Crystal  Space group  Case  Functional  Remark  Result
ordered SnS0.5Se0.5  -  two-dimensional structure  PBE0@PBE  -  electron affinity 2.78 eV
SnBrI  -  two-dimensional structure, fixed PbBrI cell  HSEsol  -  theoretical smallest direct gap 3.275 eV
ordered In0.2Ga0.6Al0.2Sb  Imm2, orthorhombic  -  DFT (PBE)  -  lowest optical phonon at the zone centre (negative if imaginary) 35.48 cm⁻¹
B2 LuIr  Pm-3m, cubic  -  DFT (PBEsol)  without LO-TO splitting  top optical phonon 133 cm-1